{"formula": "reaction Hdmap* → dmap* + H* on Al-terminated NiAl(100)", "case": "Hdmap: 1-dimethylamino-2-propanol, dmap: 1-dimethylamino-2-propoxide", "xc": "harmonic transition-state theory on RPBE//rev-vdW-DF2", "decadic logarithm of the forward rate coefficient in s⁻¹ at 200 °C": 12.0, "decadic logarithm of the forward rate coefficient in s⁻¹ at 300 °C": 12.1, "decadic logarithm of the forward rate coefficient in s⁻¹ at 400 °C": 12.2, "log10 of the reverse reaction rate per site in s⁻¹ at unit coverages and 300 °C": -1.3, "log10 of the reaction probability per gas-surface collision at 300 °C": -4.2}
{"formula": "cubic NaCl (table salt)", "sg": "Fm-3m, #225", "case": "in shear on (110) along [1-10], other stresses relaxed", "xc": "DFT-r2SCAN", "ΔV/V0 at shear strain γ = 1.4% [%]": 0.1, "ΔV/V0 at shear strain γ = 3.5% [%]": 0.3, "ΔV/V0 at shear strain γ = 7% [%]": 1.0, "ΔV/V0 at shear strain γ = 10.5% [%]": 2.1, "ΔV/V0 at shear strain γ = 14% [%]": 3.6}
{"formula": "hexagonal lanthana", "case": "F(O)-N(O) pair, charge -1, spin 1/2, on the O site with 6 La at a mean 2.73 Å and the O site with 4 La at a mean 2.39 Å, about Cs symmetry, nucleus: La with 6 O at 2.37 to 2.97 Å and 1 N at 2.40 Å, 3.82 Å from the atom with the most spin", "xc": "DD-PBE0 on HSE06 geometries", "remark": "hardly checked against measurements for such a metal; this charge is never the stable one; the defect's images may have set the spin's place; the orbital term is left out, and may be large; the isotropic part lacks core polarization", "isotropic HFCC for lanthanum-139 [MHz]": -7.60, "b(¹³⁹La) (A∥ = a_iso + 2b) [MHz]": 5.89}
{"formula": "zinc-blende ZnSe", "sg": "F-43m, #216", "case": "Li(Zn)-H(i) pair, charge 0", "xc": "DFT-r2SCAN", "remark": "such values missed their lab check, which had only other elements", "initial-state Se 3d core-level shift (CLS) in binding energy vs. pristine bulk, mean over 3 atoms 2.5 Å from the defect centre [eV]": -0.45, "initial-state ΔBE(Se 3d) vs. defect-free crystal (single atom at r = 2.7 Å from defect center) [eV]": 0.85, "initial-state Zn 2p core-level shift (CLS) in binding energy vs. pristine bulk, mean over 2 atoms 4.0 Å from the defect centre [eV]": -0.08, "mean Zn 2p BE shift vs. defect-free bulk in the initial-state approximation (3 atoms 4.1 Å from the defect centre, lower-valued of 2 groups at this distance) [eV]": -0.06, "average initial-state Zn 2p core-level shift (CLS, binding-energy scale) from pristine bulk for 3 atoms in the shell 4.1 Å from the defect center, higher in value of the shell's 2 environments [eV]": 0.18, "initial-state Se 3d core-level shift (CLS) in binding energy vs. pristine bulk, mean over 3 atoms 4.7 Å from the defect centre [eV]": -0.04}